Computed values

NiAs-type MgTe (space group P63/mmc), (10-10) surface, 7.2 Å film | PBEsol | electron affinity: 4.08 eV
Hf₃S₅Se, sheet | SCAN | electron affinity: 5.05 eV